Experimentally, unstrained Co2FeSi (L2_1 Heusler, Fm-3m) has a saturation moment per atom of 1.5 μB.
Q: What does HSEsol give for Co2FeSi in Fm-3m (-3.6% uniaxial strain along [001], other dimensions held)?
A: The magnetic moment per atom is 1.5 μB/atom.

Task: estimate the BEEF-vdW result for Co4Si in I4/m (ε_[001] = -1%, uniaxial).
Answer: magnetic moment per atom 1.0 μB/atom

Q: What does PBEsol give for AuCrO2 in Cmcm?
A: The magnetic moment per atom is 0.0 μB/atom.

Q: What does HLE17 give for TbOF in P4/nmm?
A: The magnetic moment per atom is 2.0 μB/atom.

Q: What does BLYP give for Cu3V in I4/mmm (same cell size and shape as VNi3)?
A: The magnetic moment per atom is 0.4 μB/atom.

Task: estimate the PBEsol+SOC result for Pt5Er in P6/mmm.
Answer: magnetic moment per atom 0.4 μB/atom

Task: estimate the r²SCAN+rVV10 result for TiCu2Ni2 in I4/mmm (on the lattice of TiCu2Al2).
Answer: magnetic moment per atom 0.5 μB/atom

Q: What does PBEsol give for Cu4TiSc3 in P4/mmm?
A: The magnetic moment per atom is 0.1 μB/atom.

Q: What does PBEsol give for CrAu5 in Cmmm (-1.5% biaxial strain in the (001) plane)?
A: The magnetic moment per atom is 0.0 μB/atom.

Task: estimate the LDA+U result for Gd2MnFe2 in Immm.
Answer: magnetic moment per atom 2.7 μB/atom

Q: What does LDA give for Ni5PdCu2 in I4/mmm?
A: The magnetic moment per atom is 0.3 μB/atom.

Q: What does rVV10+SOC give for HfVS2Te2 in P-3m1 (on the lattice of HfSnS2Te2)?
A: The magnetic moment per atom is 0.2 μB/atom.

Task: estimate the HSE06 result for NiGa2Se4 in I-4.
Answer: magnetic moment per atom 0.3 μB/atom

Task: estimate the TASK result for Re3S3SeTe2 in Cm.
Answer: magnetic moment per atom 0.1 μB/atom

Q: What does TASK give for Pt3Fe2Mn in P2/m (remark: not the ground state)?
A: The magnetic moment per atom is 1.9 μB/atom.

Q: What does PBEsol give for VHfCo2 in P4/mmm?
A: The magnetic moment per atom is 0.7 μB/atom.

Task: estimate the PBEsol+SOC result for Ru2VTa in P4/mmm (same cell size and shape as ZrVRu2).
Answer: magnetic moment per atom 0.4 μB/atom

Q: What does PBEsol give for InCu4Mn in F-43m (ε_[110] = +2%, uniaxial)?
A: The magnetic moment per atom is 0.7 μB/atom.

Q: What does PBEsol+SOC give for ZnMn2Y in R3m?
A: The magnetic moment per atom is 0.0 μB/atom.

Q: What does r²SCAN+D3(BJ) give for BiOsBa2O6 in R-3 (ε_[1-100] = -1.5%, uniaxial) (remark: not the ground state)?
A: The magnetic moment per atom is 0.3 μB/atom.

Task: estimate the LDA result for NbFeF6 in Fm-3m (+0.5% biaxial strain parallel to (001)).
Answer: magnetic moment per atom 0.4 μB/atom

Q: What does v2-sregTM give for PbCoRuO6 in P312?
A: The magnetic moment per atom is 0.1 μB/atom.

Task: estimate the mTASK result for Zn6CuMn in P4/mmm (-2% biaxial strain parallel to (001)).
Answer: magnetic moment per atom 0.5 μB/atom

Task: estimate the LAK result for Sn3Fe2Si in I4mm.
Answer: magnetic moment per atom 0.7 μB/atom